Computed values

With r2SCAN with spin–orbit coupling, we obtain for Ba2BN2Cl (R-3m) a valence spin splitting of 0.00 meV, a valence spin splitting coefficient α of 0.00 eV Å, a conduction spin splitting of 0.00 meV and a conduction spin splitting coefficient α of 0.00 eV Å.

With r2SCAN with spin–orbit coupling, we obtain for C8H23AgN2O5 (P-1, No. 2) a valence spin splitting of 0.00 meV, a valence spin splitting coefficient α of 0.00 eV Å, a conduction spin splitting of 0.00 meV and a conduction spin splitting coefficient α of 0.00 eV Å.

With r2SCAN with spin–orbit coupling, we obtain for Na3TaSeS3 (R3m, No. 160) a valence spin splitting of 0.00 meV, a conduction spin splitting of 4 meV and a conduction spin splitting coefficient α of 0.08 eV Å.

Calculations on cubic La2O3 (Ia-3) with r2SCAN with spin–orbit coupling yield a valence spin splitting of 0.00 meV, a valence spin splitting coefficient α of 0.00 eV Å, a conduction spin splitting of 0.00 meV and a conduction spin splitting coefficient α of 0.00 eV Å.

Calculations on SiSb (C2/m, No. 12) with r2SCAN with spin–orbit coupling yield a valence spin splitting of 0.00 meV, a valence spin splitting coefficient α of 0.00 eV Å, a conduction spin splitting of 0.00 meV and a conduction spin splitting coefficient α of 0.00 eV Å.

With r2SCAN with spin–orbit coupling, we obtain for the silver sulfide Ag2S (P4/nmm, No. 129) a valence spin splitting of 0.00 meV, a valence spin splitting coefficient α of 0.00 eV Å, a conduction spin splitting of 0.00 meV and a conduction spin splitting coefficient α of 0.00 eV Å.

With r2SCAN with spin–orbit coupling, we obtain for NaCaSiO3(OH) (P21) a valence spin splitting of 1 meV and a conduction spin splitting of 0.00 meV.

Calculations on C20H12Cl2N2 (P-1) with r2SCAN with spin–orbit coupling yield a valence spin splitting of 0.00 meV, a valence spin splitting coefficient α of 0.00 eV Å, a conduction spin splitting of 0.00 meV and a conduction spin splitting coefficient α of 0.00 eV Å.

Calculations on sodalite-type Li4Be3(AsO4)3Cl with r2SCAN with spin–orbit coupling yield a valence spin splitting of 0.00 meV and a conduction spin splitting of 0.00 meV.

With r2SCAN with spin–orbit coupling, we obtain for the rubidium thallium fluoride Rb2TlF3 (C2/m, No. 12) a valence spin splitting of 0.00 meV, a valence spin splitting coefficient α of 0.00 eV Å, a conduction spin splitting of 0.00 meV and a conduction spin splitting coefficient α of 0.00 eV Å.

Calculations on YBi(BO3)2 (R-3, No. 148) with r2SCAN with spin–orbit coupling yield a valence spin splitting of 0.00 meV, a valence spin splitting coefficient α of 0.00 eV Å, a conduction spin splitting of 0.00 meV and a conduction spin splitting coefficient α of 0.00 eV Å.

With r2SCAN with spin–orbit coupling, we obtain for Ba2PbTeO6 (C2/m, No. 12) a valence spin splitting of 0.00 meV, a valence spin splitting coefficient α of 0.00 eV Å, a conduction spin splitting of 0.00 meV and a conduction spin splitting coefficient α of 0.00 eV Å.